DFT results

compound, system, functional, remark, IR band intensity per simulation cell (sum over both field directions parallel to the surface) [km/mol]
"hydroxylated α-cristobalite SiO2(101) (single silanols, 4.9 OH/nm²)", "band of the torsion of OH bonded to Si (mixed with the bend of OH bonded to In; one mode per cell) at the reacting site before the step In-O-H* + HfCl4 → In-O-HfCl3* + HCl (earlier: InMe3 binds at O-H and loses Me as CH4, then H2O replaces the grafted group's Me with OH, releasing CH4 (twice)), slab model with a cell area of 1.6 nm²", DFT (PBEsol), "not checked against measurements; less sure, as it couples to atoms that were held; rough, from few k-points", 55